Calculated properties

[hybrid DFT (HSE06)] La2NiCuAs2 (P-6m2): calculated VBM–CBM gap = 0.00 eV
[DFT-PBEsol] HfPtCo4 (F-43m): net magnetization = 0.91 μB/atom
[hybrid DFT (HSE06)] CaMgSn2O6 (C2/m), 2 + 2 superlattice: electron effective mass = 0.32 mₑ
[DFT-PBEsol] CMo2 (P-3m1): density of electronic states g(E) within roughly 0.4 eV on either side of the Fermi level = 0.524 states/eV per atom
[HSE06+D3] YLuH2ClI3 (P3m1), 1 + 1 superlattice: orientationally averaged effective hole mass (harmonic average) = 1.236 mₑ
[mTASK] K6OSe2 (P-3m1): electron effective mass = 0.53 mₑ
[hybrid DFT (HSE06)] Cu3Ti (Pmmn): formation enthalpy = -0.03 eV per atom
[PET-OMAD-S+D3(BJ) (machine-learned potential)] InBiTeSe (P3m1), 3 + 3 superlattice: average volume per atom = 27.9 A^3/atom